tetragonal Au1 Pd3 (space group I4/mmm), (1 0 0) surface plane, 5.9 Å slab by v2-sregTM → work function 5.19 eV